formula; symmetry; theory; hole mass (harmonic mean over directions) [m_e]
tetragonal ZrOS; P4/nmm; r²SCAN; 0.491